| formula | symmetry | method | longest center-to-vertex distance in the Pd coordination polyhedron [Å] |
|---|---|---|---|
| Ba2 Ge5 Pd2 Si1 | Amm2, No. 38 | GGA-PBEsol | 2.544 |